DFT results

Within r²SCAN, a Zn atom (bonded to 4 O; 3.05 Å from the defect) at interstitial H (charge -1; as H on metal; nearest metals Zn at 1.7 Å, Zn at 1.9 Å, Zn at 2.3 Å, Zn at 2.8 Å and Zn at 3.0 Å) in amorphous Ga-Zn-O with Ga:Zn = 1:1 (remark: not checked against measurements; a learned potential made the glass; usually not the lowest form at this charge; includes a lasting rearrangement of the glass; without the cell's charged background, about 0.2 eV higher per unit of positive charge; with the core hole its sign may differ) is found to have a Zn 1s binding energy shift without final-state effects, relative to the Zn average in the defect-free film of 0.31 eV and an initial-state zinc 1s core-electron binding energy minus that of the same atom without the defect of 0.13 eV.
Within ωB97M(2)//PBE0-D3(BJ), the gas-phase reaction SiMe3(NMe2) + H2O → SiMe3(OH) + HNMe2 (remark: not checked against measurements; the barrier from the reactants' complex may be much higher) is found to have a H_TS − ΣH(separated reactants) at 298 K, one step of 81.1 kJ/mol.
Within ωB97M-V//r2SCAN+rVV10, the reaction [C2H3O2]* + Hf(MeCp)2Me2 → Me* + [C2H3O2]Hf(MeCp)2Me (Hf(MeCp)2Me2 = dimethylbis(methylcyclopentadienyl)hafnium) at a full inhibitor layer of acetic acid (bound by AcOH + OH* → C2H3O2* + H2O; 3.4 per nm²) on amorphous SiO2 with 4.1 OH per nm² (1.45 nm² cell) (remark: not checked against measurements; one patch of a glass that a learned potential made; the separated products may be too high; the slab has a lower form) is found to have a reaction energy between isolated reactants and isolated products of -0.28 eV.
Within HSE06 ΔSCF on r2SCAN+rVV10 geometries, a C atom (in C8H8O2Ru; bonded to 2 H and 2 C; one of 2 alike) of the adsorbed product of the step Ru(chd)(CO)3 → Ru(chd)(CO)2* + CO (chd = 1,3-cyclohexadiene) on hydroxylated monoclinic HfO2(-111), with 2.3 terminal OH and 2.3 bridging OH per nm² (coverage 0.76 per nm²) (remark: its lab check passed, but had no case like this; the product may have lower forms) is found to have a C 1s binding energy (referenced to the vacuum level of the adsorbate-free surface, calibrated to one measured line) of 289.73 eV.